Within DFT-PBEsol, orthorhombic Al2ScYN4 (Cmmm, orthorhombic) is found to have a formation energy per atom of -1.4 eV atom⁻¹.
Cu5NiAl2 (Pn-3m) was studied in PET-OMat-S (machine-learned potential), where its bulk modulus B0 equals 142 GPa.
Within DFT-PBEsol, a free-standing 2D crystal of gallium(II) telluride is found to have an ionization potential (IP) of 5.3 eV.
Within DFT-HSE06, a (010) slab of InScYN3 (film thickness ~7 Å, plane indexed on the ordered lattice) is found to have an ionization potential (IP) of 4.5 eV.
Within PW91, neutral V_Pt in cubic PdPtSi (F-43m, cubic) (24-atom simulation cell) is found to have a DOS near EF (about ±0.4 eV) of 0.421 states/eV per atom.
Within DFT-PBEsol, a neutral Bi-on-In antisite in a sheet of BiInBr6 (under +2.4% of biaxial strain in its plane, 32-atom cell) is found to have an EA of 4.2 eV.
The (100) surface of Pb5S4Se (Immm) (4.3 Å film) was studied in PET-OMAD-S (machine-learned potential), where its surface energy per unit area equals 0.3 J/m^2.
Within MACE-MPA-0+D3(BJ) (machine-learned potential), monoclinic BiSb3Se2Te4 (Cm, monoclinic) is found to have a lowest optical phonon frequency at Γ (imaginary shown as negative) of 44.87 1/cm.
Ni_Cr in rhombohedral copper chromium disulfide (R3m, rhombohedral) (1-in-7 replacement) was studied in DFT-r2SCAN (remark: doubtful: the moment doesn't fit the electron count, so bands are partly filled on this k-mesh), where its total spin moment ms of the cell equals 19.15 Bohr magnetons and its largest single-site spin moment (m_max) equals 2.757 Bohr magnetons.
In experiments on ZrO2 (monoclinic, P21/c), the mean surface energy is 3.4 J/m² (surface enthalpy, anhydrous surface, averaged over facets, calorimetry on nanoparticles). the ferroelectric orthorhombic zirconium oxide(010) surface (10.2 Å thick) was studied in DFT (LDA) (remark: doubtful: it includes the strain energy of another functional's geometry), where its surface energy per unit area equals 2.0 J/m^2.
Within DFT-r2SCAN, the trigonal Al2GaSb3(11-20) surface (P3m1, trigonal) (8.7 Å thick) is found to have a calculated smallest direct gap of 1.387 eV.
Within DFT-PBEsol, triclinic Al3GaZn2O8 (P1, triclinic) is found to have a cell parameter a of 3.091 Å, a lattice constant b of 5.352 Å and a c-axis length of 8.703 Å.
Neutral Se_S in hexagonal WSSe (P-6m2, hexagonal) (24-atom simulation cell) was studied in PBE+D3(BJ), where its average displacement of first-nearest-neighbor atoms away from the defect site equals 0.026 Å and its maximum displacement of a host atom from its unrelaxed position equals 0.027 Å.
Within DFT-PBEsol, the monoclinic AlSc3N4(010) surface (C2/m, monoclinic) (4.6 Å thick) is found to have a calculated smallest direct gap of 0.374 eV.
the orthorhombic W2VSi6(001) surface (Immm, orthorhombic) (14.3 Å thick) was studied in DFT-PBEsol, where its work function Φ equals 4.9 eV.
monoclinic Ge2Sb2Se2Te2S (Cm, monoclinic) was studied in DFT-PBEsol (remark: doubtful: it includes the strain energy of another functional's geometry), where its formation energy per atom equals -0.1 eV atom⁻¹.
Within SevenNet-0+D3(BJ) (machine-learned potential), neutral Cd_i in cubic Cd3MgO4 (P-43m, cubic) (relative to the pure elements, supercell of 32 atoms) is found to have a formation energy E_f of 1.8 eV.
The (11-20) surface of InGaP2 (P3m1) (8.0 Å film) was studied in DFT-r2SCAN, where its surface energy per unit area equals 0.6 J/m^2.
the rhombohedral AlInCTe(11-20) surface (R3m, rhombohedral) (7.7 Å thick) was studied in DFT (LDA), where its EA equals 3.9 eV.
Within DFT-PBE, a free-standing 2D crystal of GeBiSbSe4 (remark: doubtful) is found to have a work function Φ of 4.9 eV.
Mg3Cd3Zn6Se11S (P31m) was studied in PET-MAD-S 1.6 (machine-learned potential), where its polycrystalline shear wave velocity equals 2.100 km/s and its θD from the mean sound velocity equals 240.2 K.
Pt_Ag in tetragonal AgMg (P4/mmm, tetragonal) (+1.5% biaxial strain in the (001) plane, 1/16 doping) was studied in DFT-PBE, where its cell parameter a equals 3.383 Å, its c-axis length equals 3.242 Å, its mean dopant–neighbour distance over the 14 closest atoms equals 3.041 Å and its change in average atomic volume equals -1.094 %.
Experimentally, MgTi2O5 (Cmcm) has a band gap of 3.6 eV (298 K). karrooite (magnesium dititanate) was studied in PBEsol+U, where its calculated band gap equals 3.3 eV.
Within DFT-PBE, neutral V_Al (site 3 of 3) in rhombohedral Al3GaO6 (R3, rhombohedral) (70-atom simulation cell) is found to have a total spin moment ms of the cell of 3 Bohr magnetons and a largest single-site spin moment (m_max) of 0.326 Bohr magnetons.